Computed values

reaction Co(Cp)* → Co(cyclo[CCHCHCHCH])* + H* on Co(0001); rev-vdW-DF2; C-H distance in the transition state (breaking bond): 1.68 Å; magnitude of the transition state's imaginary frequency (rigid slab): 836 cm-1; net Bader charge on the adsorbate in the transition state: -0.42 e; zero-point correction to the forward barrier: -0.25 eV
an adlayer of atomic Ir on Al/Ir-terminated IrAl(110), 1.02 nm² cell; optB88-vdW//rev-vdW-DF2 (remark: not checked against measurements); mean formation energy per adsorbate (1.0 per nm², against Ir(s)): 1.55 eV; mean formation energy per adsorbate (15.6 per nm², against Ir(s)): 0.33 eV